Computed values

N vacancy with added H and F near the interface of Si3N4 on the polar faces of GaN, interface 1 (Si3N4 on Ga-polar GaN(0001)), 1.4 Å into the GaN by HISS (remark: one site in one model; not checked against measurements) → binding energy (positive if bound) relative to a free H atom and a free F atom (charge +3 before and after) 9.79 eV, binding energy (positive if bound) relative to a free H atom and a free F atom (charge +2 before and after) 7.96 eV, binding energy (positive if bound) relative to a free H atom and a free F atom (charge +1 before and after) 6.55 eV, binding energy (positive if bound) relative to a free H atom and a free F atom (Fermi level at the VBM of GaN) 9.79 eV, binding energy (positive if bound) relative to a free H atom and a free F atom (Fermi level at mid-gap of GaN) 7.46 eV
O vacancy with added H and F near the interface of amorphous Al2O3 on β-Ga2O3(-201), at a depth of 1.1 Å in amorphous Al2O3 from interface 1 by r²SCAN (remark: one site in one model; its depth differs with its charge; not checked against measurements) → binding energy (positive if bound) relative to a free H atom and a free F atom (Fermi level at the CBM of β-Ga2O3) 8.89 eV
O vacancy with added H and F near the interface of Al2O3 on GaN(0001), 0.8 Å into amorphous Al2O3 from interface 1 (Ga face, (0001), of GaN) by HISS (remark: one site in one model; not checked against measurements) → binding energy (positive if bound) relative to a free H atom and a free F atom (charge +1 before and after) 7.47 eV, binding energy (positive if bound) relative to a free H atom and a free F atom (charge 0 before and after) 7.89 eV, binding energy (positive if bound) relative to a free H atom and a free F atom (Fermi level at the CBM of GaN) 7.89 eV